Calculations on Mn3Ga4 (R-3m, No. 166) with PET-OMat-S (machine-learned potential) yield a volume of 15 Å³ per atom.
With BEEF-vdW, we obtain for a (110) film of MgAgBi (thickness ~12 Å, Hg replacing the outermost Ag atoms) a density of states within about 0.2 eV of the Fermi level of 0.444 states/eV per atom.
With PBEsol, we obtain for Zn2TiSnO6 (R3, No. 146) a density of 6.102 g/cm³, a mean distance to the nearest neighbour of 1.954 Å, a lattice constant a of 5.182 Å, a lattice constant c of 13.81 Å, a mean distance from Ti to its 3 nearest neighbours of 1.906 Å and a mean distance from Sn to its 3 nearest neighbours of 2.027 Å.
With PBEsol, we obtain for Li_Mg in Rb2NaMgF6 (Fm-3m, No. 225) (1 out of 4) a density of states within about 0.4 eV of the Fermi level of 1.546 states/eV per atom.
With r2SCAN, we obtain for Vac_Ir× (4-fold site) in Y4Ir7Ge6 (Im-3m, No. 229) (cell size N_atoms = 34) a density of states within about 0.4 eV of the Fermi level of 0.345 states/eV per atom.
Calculations on Cd substituting for Mg (site 2 of 3) in Mg6LaCu2 (P4/mmm) (1 in 24) with PBEsol yield a substitution energy of -0.3 eV.
With PBEsol+U, we obtain for Cs3VO2S2 (100) (Imm2, No. 44) (6.5 Å thick film) (remark: doubtful: it includes the strain energy of another functional's geometry) a surface energy of 0.1 J/m².
With evGW@r2SCAN, we obtain for MgBe3Ge4P8 (C2, No. 5) a calculated band gap of 1.9 eV.
Calculations on the (11-20) surface of GaAl3PSb3 (R3m) (4.2 Å film) with r2SCAN yield an ionization energy of 5.5 eV.
Calculations on TiMo2NbSe8 (Pmm2) with rVV10 yield a density of states within about 0.4 eV of the Fermi level of 0.632 states/eV per atom.
Calculations on Vac_Ca× in ordered Ba0.5Ca0.5TaO3 (P4/mmm, No. 123) (cell size N_atoms = 40) with PBEsol yield a density of states within about 0.4 eV of the Fermi level of 0.218 states/eV per atom.
Calculations on Ga_P× (next to 3 B) in GaB3N2P2 (Cm, No. 8) (cell size N_atoms = 32) with r2SCAN+SOC yield a density of states within about 0.4 eV of the Fermi level of 0.054 states/eV per atom.